SiH2I2(ads) → SiHI2(ads) + H(ads) on iPr-dad-precovered (0.6 nm⁻²) Ni/Si-terminated NiSi(111), 1.54 nm² cell, iPr-dad: 1,4-diisopropyl-1,4-diazabutadiene; harmonic transition-state theory on optB88-vdW//rev-vdW-DF2 (remark: the same calculation in rev-vdW-DF2 missed its lab check on clean surfaces' barriers; an adsorbed state may be short-lived; a lower path, on which other bonds change too, may exist; further bonds break past the saddle); decadic logarithm of the forward rate coefficient in s⁻¹ at 200 °C 0.5; decadic logarithm of the forward rate coefficient in s⁻¹ at 300 °C 2.7; decadic logarithm of the forward rate coefficient in s⁻¹ at 400 °C 4.2
reaction Co(tmeda)Cl2* → CoCl2* + tmeda* on Co/Si-terminated CoSi(100) precovered with 20.5 Co per nm², 1.56 nm² cell, tmeda: tetramethylethylenediamine; harmonic transition-state theory on rev-vdW-DF2 (remark: this method missed its lab check on clean surfaces' barriers; an adsorbed state may be short-lived; it may split as it lands; only an estimate, as no saddle converged; may be too fast, as any rise to the separated fragments isn't counted); decadic logarithm of the forward rate coefficient in s⁻¹ at 200 °C 12.7; decadic logarithm of the forward rate coefficient in s⁻¹ at 300 °C 12.9; decadic logarithm of the forward rate coefficient in s⁻¹ at 400 °C 13.1
elementary step COOH* + * → CO2* + H* on Rh(100); harmonic transition-state theory on rev-vdW-DF2 (remark: this method missed its lab check on barriers); decadic logarithm of the forward rate coefficient in s⁻¹ at 200 °C 4.5; decadic logarithm of the forward rate coefficient in s⁻¹ at 300 °C 6.1; decadic logarithm of the forward rate coefficient in s⁻¹ at 400 °C 7.3; lg(k_rev/s⁻¹) at 300 °C, site-normalised, unit coverages 5.6
the reaction Ir(cod)(Cp)* + O* → Ir(cod)* + cyclo[CH(O)CHCHCHCH]* on Ir(211), cod: 1,5-cyclooctadiene; harmonic transition-state theory on rev-vdW-DF2 (remark: this method missed its lab check on barriers; an adsorbate's ring lies on the surface, and has nearly left its metal; the saddle is only one stage's, and another may be higher; the barrier may be far too high, as the path may not begin at the reactant's lowest pose; DFT didn't follow the whole path); log10 k_fwd (s⁻¹ per site, unit coverages) at 200 °C -16.5; log10 k_fwd (s⁻¹ per site, unit coverages) at 300 °C -11.5; log10 k_fwd (s⁻¹ per site, unit coverages) at 400 °C -8.0